Calculated properties

HSE06 run on tetragonal Ta₅Sb₄(001) slab [I4/m], 3.5 Å thick layer finished: computed VBM–CBM gap = 0.00 eV
r2SCAN run on Mg4Sn3GeN8 [P1] finished: computed VBM–CBM gap = 1.92 eV
HSEsol+SOC run on CaCuAs [I41md], (110) surface, 4.3 Å film finished: computed VBM–CBM gap = 0.57 eV
HSE12 run on tetragonal Cu₂InAlSe₄(100) slab [I4̄2m], 8.5 Å thick layer finished: computed VBM–CBM gap = 1.42 eV
HISS run on cuprite (copper(I) oxide), (311) surface, 3.8 Å thick layer finished: computed VBM–CBM gap = 1.90 eV; vs lab value: bulk Cu2O (Pn-3m): band gap 2.1 eV (direct)
HSEsol run on hexagonal SrPd₂Ga [P6₃/mmc] finished: computed VBM–CBM gap = 0.00 eV
PBEsol run on orthorhombic Hf₂TaNbO₈ [Cmm2] finished: computed VBM–CBM gap = 0.00 eV
r2SCAN+SOC run on monoclinic Ca₃Pd₂As₄ [C2/m] finished: computed VBM–CBM gap = 0.00 eV
HSEsol run on tetragonal Y₄ScAg₅ [P4/mmm] finished: computed VBM–CBM gap = 0.00 eV
N12-SX run on AgCu₇, (100)-oriented slab, thickness ≈ 7 Å finished: computed VBM–CBM gap = 0.00 eV
HSE06 run on cubic Ni₈N [Fm3̄m] finished: computed VBM–CBM gap = 0.00 eV
HISS+SOC run on monoclinic CsZnInP₂ [C2/m] finished: computed VBM–CBM gap = 1.86 eV